Computed values

- ordered MgSn₀.₅Ge₀.₅N₂(110) surface (space group No. 31): r2SCAN surface energy γ 1.7 J m-2